DFT results

| crystal | symmetry | case | measured | theory | remark | result |
|---|---|---|---|---|---|---|
| monoclinic Pb3TiO5 | P21 | neutral O vacancy (V(O)), under oxygen-rich conditions | - | r2SCAN | - | E_f 3.56 eV |
| Sr5Ta4O15 | P-3c1 | - | - | r2SCAN | - | self-trapped electron level depth 0.67 eV; self-trapping energy EST for electrons 0.26 eV; self-trapping energy EST of an electron polaron on a metal or metalloid atom 0.26 eV |
| tetragonal Ta8Rh | I4/mmm | (110) facet | - | the study of adsorption in HSE06+D4 (starting from r²SCAN's structures) | on one of two sides that nearly tie | hydrogen adsorption energy E_ads at the HSE06-D4 level -1.20 eV |
| trigonal KAl(SO4)2 | P-3m1 | - | - | r2SCAN | - | net spin moment 0.00 Bohr magnetons per atom |
| tetragonal Mn11Pd21 | P4/mmm | (101) facet | - | r2SCAN | - | γ_surf 1.73 J/m² |
| telluronevskite (Bi3TeSe2) | P-3m1 | - | - | r²SCAN+rVV10 | - | net spin moment 0.00 Bohr magnetons per atom |
| monoclinic BaC2O2N4·3H2O | P21/c | (001) facet | - | r²SCAN+rVV10 | - | γ_surf 0.39 J/m² |
| orthorhombic K2AuP | Cmcm | - | - | HSE06 | - | calculated band gap 1.49 eV |
| trigonal Hf2TaC3 | P-3m1 | (10-12) facet | - | r2SCAN | on (10−12), with the saddle 0.45 eV below the gas | H2O dissociation barrier starting from the gas-phase molecule at the r2SCAN level 0.00 eV |
| rhombohedral BaSrO2 | R-3m | - | - | r²SCAN+rVV10 | - | formation energy from the elements -2.92 eV atom⁻¹ |
| tetragonal ScAl2Si | P4/mmm | (113) facet | - | r2SCAN | - | vacuum work function 3.84 eV |
| monoclinic Nd2GeO5 | P21/c | (100) facet | - | G0W0 from r²SCAN, with the vacuum from r²SCAN | about 0.6 eV more on a face of like energy; 4f levels left out | G0W0 electron affinity of the most stable surface 0.93 eV; ionisation energy of the most stable surface (G₀W₀) 7.33 eV |
| trigonal SnTe5 | P-3m1 | - | - | r²SCAN+rVV10 | - | shear modulus μ 12 GPa; Young's modulus 31 GPa |
| cubic ScIrSb | F-43m | - | - | r²SCAN+rVV10 | - | degree of elongation of the equilibrium particle shape 1; flatness of the equilibrium crystal habit 1; fractional area of the dominant set of symmetry-equivalent faces on the Wulff polyhedron 40 %; area-weighted mean surface energy from the Wulff construction 1.518 J/m²; formation energy of a 5 nm nanoparticle -0.707 eV atom⁻¹; equilibrium crystal shape (ECS) sphericity Ψ 0.96 |
| triclinic LiNi4Cu7 | P-1 | - | - | RPBE | −1.05 eV and −0.95 eV on other faces | adsorption energy of COOH calculated with the RPBE functional -0.61 eV |
| CuSi23O48 | P1 | - | - | r²SCAN0 | - | calculated band gap 3.25 eV |
| orthorhombic CsCdInTe3 | Cmcm | - | CsCdInTe3 (monoclinic, C2/c): density 5.195 g/cm³ | r2SCAN | - | calculated density 5.47 g/cm^3; decomposition energy ΔEd (compound minus competing phases) 109 meV atom⁻¹; E_coh 2.54 eV atom⁻¹ |
| monoclinic Sr3P2 | C2/m | - | - | HSE06 | - | calculated min. direct gap 2.29 eV; calculated Eg^SOC 2.25 eV |
| tetragonal In3GaSb4 | I-42m | S in an interstitial position (S(i)) | - | the study of a defect (r²SCAN+rVV10, against HSE06's band edges) | - | formation energy of the defect with the Fermi level at mid-gap, under growth conditions that favour it 1.97 eV; interstitial formation energy at mid-gap (elemental reference) 0.84 eV |
| η-Mo3Co3C | - | - | - | r2SCAN | - | K0 246 GPa |
| trigonal Rb24La7VSb16O48 | P-3m1 | - | - | r2SCAN | - | formation energy from the elements -2.09 eV atom⁻¹ |
| GaAl35As36 | P-3m1 | - | - | r2SCAN | - | calculated density 4.73 g/cm^3; decomposition energy ΔEd (compound minus competing phases) 324 meV atom⁻¹; E_coh 3.52 eV atom⁻¹; D(EF) 0.15 per eV per atom |
| hexagonal PrAg2Al3 | P6/mmm | (21-31) facet | - | r2SCAN | - | vacuum work function 4.11 eV |
| tetragonal BeZnSi2P4 | I-4 | - | - | derived from a search for surface states (r²SCAN) | may differ on a face or cut of like energy | bulk bandgap retention at the surface with a semilocal functional 55 % |